Within rev-vdW-DF2, transfer of one Cl atom from adsorbed cyclo[CH(SiCl2)CHCHCHCH] to the surface, giving cyclo[CH(SiCl)CHCHCHCH]*, on the silicon-terminated (111) facet of NiSi2 is found to have a Si-Cl bond length in the transition state (breaking bond) of 2.57 angstrom, a transition-state imaginary-mode wavenumber with immobile slab atoms, sign dropped of 94 cm-1, a Bader charge on the adsorbate in the transition state (net) of -1.40 e and a zero-point energy correction to the forward activation energy of -0.03 eV.

A Ga atom (bonded to 4 O; 2.34 Å from the defect) at interstitial H (charge +1; as a hydroxyl; nearest metals Ga at 2.3 Å, Zn at 2.5 Å, In at 2.5 Å, Ga at 2.6 Å and Zn at 2.9 Å) in amorphous indium gallium zinc oxide with an atomic ratio of In:Ga:Zn = 2:1:2 was studied in LAK on r2SCAN geometries (remark: such values missed their lab check; a learned potential made the glass), where its ⁷¹Ga quadrupole coupling constant (C_Q) equals -10.4 MHz.

Within RPBE on rescaled rev-vdW-DF2 geometries, Ga in place of one Ir atom in the top plane of the Ir(100) surface (remark: the same calculation in rev-vdW-DF2 missed its lab check on pure metals; the real surface reconstructs, unlike this one) is found to have a ΔE for host + GaH3(g) → host with Ga in place of one Ir + 3/2 H2(g) + Ir(s) of -2.46 eV and an energy of segregation from the corresponding site 3.8 Å deep to this site (negative if favorable) of -1.07 eV.

N2H4 adsorbed on Mo(110) precovered with 5.3 Br per nm² (1.12 nm² cell) was studied in rev-vdW-DF2 (remark: this method missed its lab check on clean surfaces; the layer rearranges into a higher form than its reference, and a lower one may exist), where its adsorption energy (negative values indicate binding) equals -1.36 eV and its weakening of adsorption relative to the clean surface (positive if weaker) equals 0.37 eV.